{"compound": "hydroxylated wurtzite ZnO(10-10) slab with surface densities of 3.0 terminal OH, 3.0 bridging OH and 3.0 H2O per nm²", "system": "C atom (in C4H13N2Si; bonded to 3 H and N; one of 4 alike) of the adsorbed product of the step O-H* + SiH(NMe2)3 → O-SiH(NMe2)2* + HNMe2, coverage 0.75 × 10¹⁴ cm⁻²", "method": "HSE06 ΔSCF on r²SCAN+rVV10 geometries", "remark": "its lab check passed, but had no case like this; the product may have lower forms", "C 1s core-level binding energy (CLBE, from the surface's pre-adsorption vacuum level, aligned to one measured peak) [eV]": 290.51}
{"compound": "amorphous In2O3", "system": "nearest metal to an H on metal at interstitial H (charge -1)", "method": "HSE06 ΔSCF on r²SCAN geometries", "remark": "not checked against measurements; a learned potential made the glass; some sites aren't minima in HSE06; some sites include a lasting rearrangement of the glass; most sites probably have a lower form", "1σ scatter in ΔE_B(In 3d) over 28 sites where the atom is In [eV]": 0.22}
{"compound": "H interstitial in amorphous In-W-O (In:W = 14:1)", "system": "model 5 (156 atoms/cell)", "method": "HSE06 + transition-state theory with r²SCAN prefactors", "remark": "a learned potential made the glass; the activation energy is too high, to judge by measurements on In-Ga-Zn oxides", "log₁₀ D_q (cm² s⁻¹), q = +1, at 100 °C": -19.7, "log₁₀ D_q (cm² s⁻¹), q = +1, at 200 °C": -15.7, "log₁₀ D_q (cm² s⁻¹), q = +1, at 300 °C": -13.1, "log₁₀ D_q (cm² s⁻¹), q = +1, at 400 °C": -11.3}
{"compound": "OH-terminated α-cristobalite SiO2(101) bearing 4.9 single Si–OH groups per square nanometer", "system": "C atom (in CH3O3Zn; bonded to 3 H and O) of the adsorbed product of the step O-ZnMe* + O3 → O-Zn(OOOMe)* (earlier: ZnMe2 binds at O-H and loses Me as CH4), coverage 0.61 × 10¹⁴ cm⁻²", "method": "HSE06 ΔSCF on r²SCAN+rVV10 geometries", "remark": "not checked against measurements; the product may have lower forms", "core-level C 1s binding-energy shift (relative to C bonded to 3 H and Zn in gaseous ZnMe2) [eV]": 3.00}